First-principles data

At the r2SCAN level, ilmenite-type MgSnO3 (R-3) (at 600 K) shows a force from third-order IFCs as % of that from second-order IFCs at classical thermal displacements of 19, a 100 × τ_4ph⁻¹/τ_total⁻¹ for heat-carrying modes of 7 and a percentage of lattice thermal conductivity from wave-like tunnelling of 8. According to r2SCAN, InY2SbO7 (Imma, No. 74) (T/K = 300) has a force from third-order IFCs as % of that from second-order IFCs at classical thermal displacements of 14, a 100 × τ_4ph⁻¹/τ_total⁻¹ for heat-carrying modes of 16 and a percentage of lattice thermal conductivity from wave-like tunnelling of 22. According to r2SCAN+rVV10, LaAs2 (P21/c) (at 300 K) has a force from third-order IFCs as % of that from second-order IFCs at classical thermal displacements of 19, a 100 × τ_4ph⁻¹/τ_total⁻¹ for heat-carrying modes of 4 and a percentage of lattice thermal conductivity from wave-like tunnelling of 2. According to r2SCAN, AcYO2Se (P4mm, No. 99) (T/K = 600) has a force from third-order IFCs as % of that from second-order IFCs at classical thermal displacements of 20, a 100 × τ_4ph⁻¹/τ_total⁻¹ for heat-carrying modes of 9 and a percentage of lattice thermal conductivity from wave-like tunnelling of 2.